r2SCAN run on BaYAgS3 (Cmcm), at 600 K finished: lattice contribution to the thermal conductivity along a within one grain of size 100 nm = 1.2 W m⁻¹ K⁻¹, phonon thermal conductivity in the b direction inside one 100 nm grain = 0.53 W m⁻¹ K⁻¹, lattice contribution to the thermal conductivity along c within one grain of size 100 nm = 0.77 W m⁻¹ K⁻¹
r2SCAN run on Ca4N2S (Cmcm), at 600 K finished: lattice contribution to the thermal conductivity along a within one grain of size 100 nm = 2.5 W m⁻¹ K⁻¹, phonon thermal conductivity in the b direction inside one 100 nm grain = 1.7 W m⁻¹ K⁻¹, lattice contribution to the thermal conductivity along c within one grain of size 100 nm = 1.8 W m⁻¹ K⁻¹